DFT results

According to r²SCAN, an O atom (bonded to 3 Ga; 3.14 Å from the defect) at interstitial H (charge -1; as a hydroxyl; nearest metals Ga at 2.3 Å, Ga at 2.6 Å, Ga at 2.7 Å, Zn at 3.0 Å and Ga at 3.2 Å) in gallium zinc oxide (amorphous, 5 Ga per 1 Zn) (remark: such values missed their lab check; a learned potential made the glass; metals trap two of the electrons; includes a lasting rearrangement of the glass) has a C_Q (e²qQ/h) of ¹⁷O of 5.44 MHz and a ηQ of 0.24.
At the HSE06 on r2SCAN geometries level, an O atom (bonded to 1 In and 3 Ga; 2.48 Å from the defect) at an O vacancy holding one H (charge -1; as H on metal; the missing O was bonded to 1 In, 1 Ga and 2 Zn; nearest metals Zn at 1.9 Å, Zn at 2.0 Å, Ga at 2.2 Å, In at 2.2 Å and Ga at 3.4 Å) in amorphous InGaZnO_x (In/Ga/Zn molar ratio 1/4/1) (remark: such values missed their lab check; a learned potential made the glass; metals trap two of the electrons, and in HSE06 such forms are almost never as stable as charge +1; includes a lasting rearrangement of the glass) shows a C_Q (e²qQ/h) of ¹⁷O of 4.35 MHz.
According to rev-vdW-DF2, the band of the symmetric C-H stretch of CH3 bonded to C (3 modes per cell) at the reacting site before the step O-H* + O-SiH2(NHtBu)* → (O)2SiH2* + tBuNH2 (earlier: SiH2(NHtBu)2 binds at O-H and loses NHtBu as tBuNH2) on a-InGaZnO4 terminated by OH at an areal density of 6.9 nm⁻² (lateral cell size 1.2 nm²) (remark: such values missed their lab check in r2SCAN+rVV10; one small patch, and a learned potential made the glass) has a harmonic band position averaged over modes with intensities as weights of 2917 cm⁻¹.
At the r2SCAN+rVV10 level, a neutral B atom on Al's site in clean AlN(11-20) surface (1.07 nm² slab cell) (remark: this method missed its lab check) shows a segregation energy to the first atomic layer from the fifth (negative values favor segregation) of -2.38 eV, a segregation energy from the fifth to the second atomic layer (negative if favourable) of -0.30 eV, an energy change on moving the solute from the fifth to the third atomic layer (negative if favourable) of -0.02 eV and a layer-5-to-layer-4 segregation energy, negative if favored of -0.08 eV.
According to LC-ωPBE-D3(BJ)/SMD//B3LYP-D4, the aqueous cleavage of the Ti-O bond of Ti(OSiH3)2(OH)-OSiH3 (a cluster model of a silicate of Ti) by water (3 further explicit waters, in pure water, hydrolysis) (remark: this method missed its lab check; includes the metal's uptake of water; the metal may hold too few waters; forms with a further bridge, which can be much lower, were left out) has a relative Gibbs energy of the pre-reactive complex (25 °C, separated reactants as zero) of 23.0 kJ mol⁻¹, a ΔG‡ (Ti–O cleavage, 25 °C, vs. separated reactants) of 52.1 kJ mol⁻¹ and a relative free energy of the product complex (PC) at 25 °C, with the sum of the isolated reactants set to zero of 34.6 kJ mol⁻¹.
At the TASK level, substitutional zinc (Zn_Al) near the interface in an amorphous Al2O3-on-InGaZnO4 stack, both layers amorphous (1.3 Å deep in the a-Al2O3 layer measured from interface 2, bonded to 4 O) (remark: one site in one model; the glass itself may hold the carrier; the same calculation in HSE06 missed its lab check) shows a thermodynamic transition level ε(0/-1) relative to the valence band maximum of amorphous InGaZnO4 of 0.09 eV.
According to harmonic transition-state theory on r2SCAN+rVV10//rev-vdW-DF2, the splitting of adsorbed SiHF3 into adsorbed SiHF2 and one fluorine adatom on the silicon-terminated (210) face of HfSi (axis lengths b < c < a) (remark: the same calculation in rev-vdW-DF2 missed its lab check on barriers) has a log10 of the rate constant of the forward reaction in s⁻¹ at 200 °C of 9.7, a log10 of the rate constant of the forward reaction in s⁻¹ at 300 °C of 10.2, a log10 of the rate constant of the forward reaction in s⁻¹ at 400 °C of 10.6, a log10 of the backward rate constant in site⁻¹ s⁻¹ at 300 °C and unit coverages of 9.6 and a log10 γ at 300 °C, γ = reaction probability per gas-surface collision of 0.0.
According to r²SCAN, an O atom (bonded to 2 In and 1 Ga; 3.22 Å from the defect) at an O vacancy holding one H (charge +1; as H on metal; the missing O was bonded to 1 In and 2 Zn; nearest metals Zn at 1.9 Å, Zn at 2.0 Å, In at 2.1 Å, In at 3.3 Å and Ga at 3.4 Å) in amorphous InGaZnO_x (In/Ga/Zn molar ratio 3/1/2) (remark: such values missed their lab check; a learned potential made the glass) has a C_Q (e²qQ/h) of ¹⁷O of 4.81 MHz and a ηQ of 0.17.
According to r2SCAN+rVV10, the reaction Si-Si + HBr → Si-Br + H-Si of one molecule with one Si-Si bond in glassy SiO_x at x = 1.75 (Si40O70 structural model) (at one 2.3 Å bond picked for a low product, with the attacked Si bonded to 3 O and 1 Si, and the leaving Si to 3 O and 1 Si at angles of 110°, 110° and 111° to the bond, with the molecule beside it, before it reacts) (remark: the glass is a bond-switching model) has a Bader charge on Si at the site of attack of 2.60 e, a Bader effective charge of the departing Si atom of 2.46 e, a Bader charge of the bromine from the molecule of -0.11 e and a Bader charge on the transferred H atom of 0.16 e.
According to ωB97M-V/SMD//B3LYP-D4, the third transition state in the aqueous cleavage of the In-P bond of In(OH)2(H2O)-PH2 (a cluster model of InP) by HF (2 further explicit waters, etchant at 1 mol/L, a path on which the metal first binds the new group; at this point: In-P breaks) has a Wiberg bond index of the In–P bond to the leaving group of 0.14, an IAO atomic charge at the In centre of 1.58 e and an IAO atomic charge on the departing P atom of 0.08 e.
According to rev-vdW-DF2//r2SCAN+rVV10, the etch step Br2(g) → Br (held as an anion, near the surface but with no covalent bond to it) + Br (on the site's own Si and its neighbour Si), with the surface's Si-Si (the named bond) parted (the first reaction of Br2 near the Si-Si chain bond of (*Si)(*SiH)SiBr2; once the site has reacted with 1 HBr) on Si(110), with one H on each top Si atom (1.25 nm² cell) (remark: r2SCAN+rVV10 missed its lab check on barriers; another bond may react more easily) has a ΔE‡ relative to the adsorbed reactants of 0.47 eV, a ΔE‡ measured from the separated reactants of 0.03 eV, a ΔE‡_rev of 0.22 eV and an overall activation energy (maximum energy increase from any state to any subsequent state) of 0.47 eV.
At the transition-state theory with Eckart tunneling on PBE0-D3(BJ)//ωB97X-D3(BJ) level, the gas-phase proton-transfer reaction SiF4 + (CH3)3CNH2 → SiF3NHC(CH3)3 + HF (remark: the same calculation in ωB97M-V missed its lab check on rates) shows a log10 k_HPL at 100 °C (k in cm³/molecule/s) of -26.1, a log10 k_HPL at 200 °C (k in cm³/molecule/s) of -23.6, a log10 k_HPL at 300 °C (k in cm³/molecule/s) of -22.0 and a log10 k_HPL at 400 °C (k in cm³/molecule/s) of -20.9.
At the RPBE on r2SCAN geometries level, an extra La atom in amorphous ZrB2 (relaxed from the largest voids, mean over sites) (remark: not checked against measurements; a learned potential made the glass) shows a solution energy with respect to elemental bulk La of 2.08 eV.
At the ωB97X-D3(BJ) level, the silylation channel of the gas-phase InF3 + Si2Cl6 reaction leading to In(SiCl3)F2 + SiCl3F shows a length of the reacting In–F bond in the first reactant of 1.92 Å, a Mayer bond index for the In-F bond that reacts in the first reactant of 0.91, a Hirshfeld partial charge on the In atom of the first reactant of 0.99 e, a Si–Si distance of the second reactant's reacting bond of 2.31 Å, a Mayer bond order for the Si-Si bond of the second reactant that undergoes reaction of 0.90 and a q_Hirshfeld(Si) at the reaction site in reactant 2 of 0.24 e.
According to HSE06 on r2SCAN+rVV10 geometries, zinc blende AlN co-doped with 12.5% Be and 12.5% Hf on the cation sites (zero stress, one Al36Be6Hf6N48 special quasirandom structure (SQS)) (remark: this method missed its lab check) has a theoretical band gap (counting any defect levels) of 3.61 eV.
According to HSE06 ΔSCF on r2SCAN geometries, a strontium atom occupying a gallium lattice site (Sr_Ga) in GaN (gallium(III) nitride) (charge -1, atom: Ga with 4 N at 1.88 to 1.98 Å, 3.2 Å from the defect) (remark: such values missed their lab check, which had only other elements) has a Ga 2p BE shift vs. pristine crystal of -0.52 eV.
At the r²SCAN level, oxygen vacancy (V_O) in amorphous indium tungsten oxide with In:W = 5:1 (23 sites able to capture electrons sampled, EF − E_CBM = 0) (remark: a learned potential made the glass; not checked against measurements; single trapped electrons weren't searched, and may be lower in hybrids) shows a proportion of sites with equilibrium charge state +2 of 74 % and a proportion of sites with equilibrium charge state 0 of 26 %.
According to r²SCAN, one Br atom captured by the Al monovacancy in Al3Ni2 (P-3m1) (lowest-energy Al site, Br coordinated by 5 Ni and 3 Al) has a nearest Br–Ni separation of 2.36 Å, a nearest Br–Al separation of 2.79 Å and a d(Br–V_Al) with the vacancy at the nearest ideal Al site of 0.18 Å.
At the HSE06 on r2SCAN geometries level, a Zn atom (bonded to 4 O; 3.63 Å from the defect) at an O vacancy holding one H (charge -1; as H on metal; the missing O was bonded to 2 Ga and 1 Zn; nearest metals Ga at 1.8 Å, Ga at 1.8 Å, Zn at 2.4 Å, Zn at 3.0 Å and Zn at 3.3 Å) in gallium zinc oxide (amorphous, 1 Ga per 1 Zn) (remark: such values missed their lab check; a learned potential made the glass; metals trap two of the electrons) shows a ⁶⁷Zn C_Q of 35.6 MHz.
According to BEEF-vdW on rev-vdW-DF2 geometries, an ordered monolayer of the thiol C4H10S (R-SH → RS* + ½ H2, R = butyl) on pristine (111) facet of Pd (Γ = 5.09 molecules nm⁻², 1/cell) (remark: this kind of calculation missed its lab check; r2SCAN+rVV10's magnetism here may be an artefact; such changes were mostly too negative) has a ΔΦ of -1.56 eV.
At the rev-vdW-DF2 on r2SCAN+rVV10 geometries level, the reaction Ge-S + NH3 → Ge-NH2 + H-S of one molecule with one Ge-S bond in a-GeS2 (for one 2.15 Å Ge–S bond chosen for its low-energy transition state, attacked Ge coordinated by 3 S, leaving S by 2 Ge, Ge–S–Ge angle 105°) (remark: the same calculation in r2SCAN+rVV10 missed its lab check on reaction energies; a learned potential made the glass; other bonds change too; includes a settling of the glass itself) shows an energy of the product minus that of the free molecule plus the empty glass of -0.74 eV.
According to TASK, substitutional indium (In_Hf) near the interface in an amorphous HfO2-on-InGaZn4O7 stack, both layers amorphous (1.1 Å deep in the a-HfO2 layer measured from interface 2, bonded to 6 O) (remark: one site in one model; involves a charge at which the stack's own anions bond to each other; not converged with the cell's size; the same calculation in HSE06 missed its lab check) has a thermodynamic transition level ε(+1/-1) relative to the valence band maximum of amorphous InGaZn4O7 of 0.50 eV.
At the rev-vdW-DF2 level, the reaction O2* → 2 O* on Al/Cu-terminated θ-CuAl2(101) (remark: this method missed its lab check; it probably has a faster way to split) shows a transition-state energy relative to the adsorbed reactant of 0.05 eV and an apparent activation energy relative to the gas-phase reactant of -3.01 eV.
According to GGA-PBEsol, Pca2₁ Hf0.75Zr0.25O2 with 3.12% Ca on cation sites, compensated by vacancies on 1.56% of O sites (zero stress, one Hf23Zr8CaO63 SQS supercell, coherent switching path through the t-phase) (remark: not checked against measurements) has a polarisation switching barrier of 54.1 meV per formula unit, an energy difference between the reversed and initial states at fixed dopant positions of 14.9 meV per formula unit and a spontaneous polarisation along c, taken as half the switched charge of 50.0 μC/cm².